Simulation summary

(Al,Ga):Hf$_{0.5}$Zr$_{0.5}$O$_2$, tetragonal P42/nmc, 3.12% Al plus 3.12% Ga cation-site substitution with compensating vacancies on 1.56% of O sites, fully relaxed, single Hf$_{15}$Zr$_{15}$AlGaO$_{63}$ SQS | HSE06 on r2SCAN+rVV10 geometries (remark: not checked against measurements) | HOMO energy relative to the polar Pca2_1 phase, anion-aligned: -0.14 eV | CBO with respect to the polar Pca21 phase, aligned at the anions: 0.51 eV
reaction Rh(MeCp)* → Rh* + (MeCp)* on Rh(211) | harmonic transition-state theory on r2SCAN+rVV10//rev-vdW-DF2 (remark: the same calculation in rev-vdW-DF2 missed its lab check on barriers; the slab's lower magnetic state isn't used) | lg(k$_{fwd}$/s⁻¹) at 200 °C: 7.2 | lg(k$_{fwd}$/s⁻¹) at 300 °C: 8.1 | lg(k$_{fwd}$/s⁻¹) at 400 °C: 8.8 | log10 of the site-normalized backward rate constant in s⁻¹ at unit coverages, 300 °C: 9.3
amorphous In-Ga-Zn-O (In:Ga:Zn = 1:3:6), O atom (bonded to 4 Zn; 2.79 Å from the defect) at interstitial H (charge -1; as H on metal; nearest metals Zn at 1.6 Å, Zn at 1.7 Å, Zn at 2.7 Å, Zn at 3.0 Å and Zn at 3.0 Å) | r²SCAN (remark: not checked against measurements; a learned potential made the glass; usually not the lowest form at this charge; without the cell's charged background, about 0.2 eV higher per unit of positive charge; with the core hole its sign may differ) | O 1s BE shift (initial state only) vs. mean O BE of the defect-free film: -0.16 eV | initial-state contribution to the O 1s binding energy shift, referenced to the same atom with no defect present: -0.16 eV
the reaction CH3N(CH)CH2* → CH3NCH2* + CH* on Al/Rh-terminated RhAl(110) | RPBE//rev-vdW-DF2 (remark: not checked against measurements) | Δ$_r$E for separately adsorbed species: 0.80 eV
freestanding HfO$_2$ membrane with (001) faces and 6 cation layers, derived from the tetragonal P42/nmc polymorph, hkl in the 3.6 × 3.6 × 5.2 Å cell setting, 2 H$_2$O/25 Å² adsorbed on each face | r2SCAN+rVV10 (remark: not checked against measurements; the film left that phase as it relaxed, and what it became depends on the search) | surface excess stress per side of the slab, parallel to the 5.04 Å cell axis (negative if compressive): -5.52 N/m | excess stress per surface transverse to the 5.04 Å cell edge (positive values tensile): -5.61 N/m | absolute in-plane excess shear stress per surface parallel to the 5.04 Å cell edge: 1.56 N/m
α-quartz silicon dioxide (space group P3$_2$21, No. 154), Fe$_{i}$, N↑ − N↓ equivalent to 4 μB at q = 0 and 3 μB at q = -1 | DD-r2SCAN (remark: one vibration describes it poorly; such values missed their lab check) | Huang–Rhys S of the final charge state 0 after a vertical transition at the geometry of charge state -1: 48 | effective vibrational quantum ħΩ at charge 0 along the generalized coordinate Q between charge states 0 and -1: 24 meV | Huang–Rhys S of the final charge state -1 after a vertical transition at the geometry of charge state 0: 34 | effective vibrational quantum ħΩ at charge -1 along the generalized coordinate Q between charge states 0 and -1: 26 meV | emission FWHM at 0 K for hole capture in charge state -1: 0.52 eV
diamond cubic Si (space group Fd-3m), Mg on Si's site, charge +1, spin 3/2, about Td symmetry, nucleus: Mg with 4 Si at 2.59 to 2.62 Å, part of the defect and with the most spin | DD-PBE0 on HSE06 geometries (remark: the isotropic part lacks core polarization) | ²⁵Mg Fermi contact term a$_{iso}$: 2.99 MHz | dipolar hyperfine constant b(²⁵Mg) with A∥ = a + 2b: 0.00 MHz
Si$_2$H$_6$ on Si-terminated tetragonal MoSi$_2$(112) with 16.9 preadsorbed Si atoms/nm², in-plane cell area 1.24 nm² | rev-vdW-DF2 (remark: the surface itself rearranges; the layer rearranges into a lower form than its reference; the layer has a lower arrangement that the search missed) | longest Si–H bond in the adsorbed species: 1.50 Å | intra-adsorbate Si–Si bond length: 2.35 Å
polar orthorhombic ZrO$_2$ (space group 29) with cation-site Sr at 3.12% and compensating O vacancies on 1.56% of the O sublattice, Zr$_{31}$SrO$_{63}$ SQS supercell, one configuration, matched to the polar phase's (001) plane at +2% biaxial strain, own lowest-energy orientation | HSE06 on r2SCAN+rVV10 geometries (remark: not checked against measurements) | film energy relative to the polar orthorhombic phase (Pca2_1) film: -15.0 meV per formula unit
InGaZnO$_4$ in the amorphous state, Zn atom (bonded to 5 O; 3.65 Å from the defect) at interstitial H (charge +1; as a hydroxyl; nearest metals Ga at 2.4 Å, In at 2.6 Å, Ga at 2.8 Å, Ga at 2.9 Å and Zn at 3.0 Å) | HSE06 on r2SCAN geometries (remark: such values missed their lab check; a learned potential made the glass; includes a lasting rearrangement of the glass) | ⁶⁷Zn quadrupolar coupling constant C_Q: -21.0 MHz
aqueous cleavage of the Si-P bond of SiH2(OH)-PH2 (a cluster model of phosphorus-doped silicon) by HF2⁻, 3 additional explicit H₂O, etchant at 1 mol L⁻¹, associative reaction path | DLPNO-CCSD(T)/CBS//B3LYP-D4 plus ωB97M-V/SMD solvation (remark: this method missed its lab check; rough, as its top isn't a saddle) | Gibbs free energy barrier at 25 °C (largest rise from the reactants or any preceding minimum): 53.5 kJ/mol | log10(k$_{Eyring}$/s⁻¹) per bond at 25 °C with 1 mol/L etchant: 3.4
gaseous Fe(acac)3, acac: acetylacetonato | ωB97M-V//PBE0-D3(BJ) (remark: a ground state's spin is unsure) | energy of the doublet relative to the sextet: 34.7 kJ/mol | energy of the quartet relative to the sextet: 64.5 kJ/mol
pristine ZrN (100) facet, surface N atom (bonded to 5 Zr; level with the surface's top heavy atom; one of 13 alike) | r2SCAN ΔSCF on r2SCAN+rVV10 geometries (remark: its lab check passed, but had no case like this) | N 1s binding energy (referenced to the Fermi level, calibrated to one measured line): 396.90 eV | N 1s BE shift from the substrate signal: -0.40 eV | N 1s CLS in the initial-state approximation, relative to the substrate peak: -0.26 eV | final-state component of the N 1s CLS (referenced to the substrate line): -0.14 eV
amorphous In-Ga-Zn-O (In:Ga:Zn = 2:1:1), O atom (bonded to 3 In; 3.95 Å from the defect) at an O vacancy holding one H (charge +1; as H on metal; the missing O was bonded to 4 In; nearest metals In at 2.0 Å, In at 2.3 Å, In at 2.5 Å, In at 2.7 Å and In at 3.6 Å) | HSE06 on r2SCAN geometries (remark: such values missed their lab check; a learned potential made the glass) | ¹⁷O C_Q: -5.43 MHz
Ir(111), with a quarter layer of O in fcc hollows (2×2), surface Ir atom (bonded to 2 H and 9 Ir; 1.1 Å below the adsorbate-free surface's top heavy atom) beside reacted H2 (split into 2 × H (on Ir)), coverage 0.98 per nm² | r2SCAN ΔSCF on r2SCAN+rVV10 geometries (remark: other products may be lower) | Ir 4f7/2 binding energy (referenced to the Fermi level, calibrated to one measured line): 60.51 eV | Ir 4f7/2 BE shift from the substrate signal: -0.30 eV | Ir 4f7/2 CLS in the initial-state approximation, relative to the substrate peak: -0.56 eV | final-state component of the Ir 4f7/2 CLS (referenced to the substrate line): 0.26 eV
nitrided SiO2 on Si0.75Ge0.25(110) strained to Si, Si atom (bonded to 2 O at 1.60 to 1.61 Å and 2 N at 1.69 to 1.73 Å; 0.8 Å into the amorphous SiO2 from the interface) in a stack | r2SCAN ΔSCF on HSE06 geometries (remark: atoms' shifts narrowly missed their lab check; one small model of the interface; the frozen core made Si's shifts 12% too large in test molecules; includes this model's interface dipole) | Si 2p binding energy shift relative to the average inside the Si$_{0.75}$Ge$_{0.25}$ layer: 2.55 eV
TiN (space group Fm-3m), Ag on N's site | r²SCAN (remark: not checked against measurements) | solution energy of Ag relative to bulk Ag and N$_2$: 9.09 eV
gaseous BCl3(OMe2), name: trichloro(dimethyl ether)boron | ωB97X-D3(BJ) | center-to-ligand d$_{min}$(B–Cl): 1.815 Å | longest centre–ligand distance r$_{max}$(B–Cl): 1.827 Å | R_B–O: 1.622 Å | smallest angle subtended at boron by two bonded chlorine atoms: 112 degrees | widest angle at boron between two B–Cl bonds: 113 degrees | smallest Cl–B–O bond angle: 105 degrees
P-doped 3C-SiC (F-43m) with 3.7% of the Si sites substituted (1.8×10²¹ cm⁻³), periodically repeated neutral dopants, lattice constants fixed at the undoped r2SCAN values, no SOC | HSE06 on r2SCAN geometries (remark: this method missed its lab check) | computed change in the gap between the host-like VBM and CBM on doping: -0.078 eV
amorphous In-Ga oxide (In:Ga = 3:1), O atom (bonded to 4 In; to 3 In without the defect; 3.99 Å from the defect) at interstitial H (charge -1; as H on metal; nearest metals In at 1.8 Å, In at 1.9 Å, Ga at 2.8 Å, Ga at 3.2 Å and In at 3.5 Å) | r²SCAN (remark: such values missed their lab check; a learned potential made the glass; usually not the lowest form at this charge) | ¹⁷O C_Q: -2.93 MHz | η (EFG): 0.19
Al$_{0.67}$Sc$_{0.33}$N in the flat-layer P6_3/mmc-type hexagonal structure (planarity imposed), 16.7% of cation sites occupied by Ga, in-plane lattice fixed to that of wurtzite (0001) at -2% biaxial strain, one Al$_{24}$Sc$_{16}$Ga$_8$N$_{48}$ special quasirandom structure | r2SCAN+rVV10 (remark: not checked against measurements) | unit-cell parameter a: 3.204 Å | c-axis lattice parameter: 4.703 Å
the gas-phase reaction NbI4 → NbI3 + I | r2SCAN+rVV10//PBE0-D3(BJ) (remark: not checked against measurements) | Δ$_r$H(298 K): 283.3 kJ/mol
pristine AlN (10-10) facet, C atom (in C3H9Si; bonded to 3 H and Si, and to Al of the surface) of reacted SiMe3Cl (split into C3H9Si (on Al and N) and Cl (on Al)), adsorbed at a surface density of 1.08 × 10¹⁴ per cm² | PBEsol ΔSCF on r2SCAN+rVV10 geometries (remark: its lab check passed, but had no case like this; other products may be lower) | C 1s BE (vs. E$_{vac}$ of the adsorbate-free surface, one-point calibration to experiment): 289.77 eV
CH$_2$NCH_ads → CHNCH_ads + H_ads on silicon-terminated CoSi$_2$(111) | optB88-vdW//rev-vdW-DF2 (remark: not checked against measurements) | Δ$_r$E for separately adsorbed species: 0.11 eV